First-principles data

Within r2SCAN on HSE06 geometries, a substitutional Hf impurity at the In site paired with a substitutional Mg impurity at the In site in cubic diindium trioxide (charge +1, spin 1/2, on the In site with 6 O at a mean 2.18 Å and the In site with 6 O at a mean 2.19 Å, about C1 symmetry, nucleus: In with 6 O at 2.13 to 2.19 Å, 2.19 Å from the atom with the most spin) is found to have a ¹¹⁵In nuclear quadrupole coupling constant of -83.5 MHz and a site spin magnetisation (Voronoi-cell integration) of -0.009 electrons.